With PBEsol ΔSCF on r2SCAN+rVV10 geometries, we obtain for a surface In atom (bonded to 3 P, and to F of the adsorbate; 0.4 Å below the adsorbate-free surface's top heavy atom; one of 2 alike) beside reacted SF6 (split into F3S (with no bond to the surface), 2 × F (on In) and F (on P)) on bare InP(110) (coverage 0.68 per nm²) (remark: its lab check passed, but had no case like this; its calibration, in a metal, may not carry over; other products may be lower) a core-level In 3d5/2 binding energy (from the vacuum level of the adsorbate-free surface, calibrated to one measured line) of 449.29 eV.